DFT results

Calculations on tetragonal MoMnFeAl in P4mm with HSEsol (remark: without LO-TO splitting) yield an ω_max(Γ) of 408 cm⁻¹.